compound, case, theory, remark, E_ads (negative if bound) [eV]
SiHCl3* on Co/Si-terminated CoSi(100) precovered with 8.5 Cl*/nm², 1.17 nm² cell, r2SCAN+rVV10//rev-vdW-DF2, the same calculation in rev-vdW-DF2 missed its lab check on clean surfaces; the surface itself rearranges; the slab's lower magnetic state isn't used, -0.37